Be5Te4S [C2] by an optimally tuned hybrid (PBE-based) => tuned fraction of short-range exact exchange 36.5 %, spread of the Wannier function used for tuning 2.90 Å²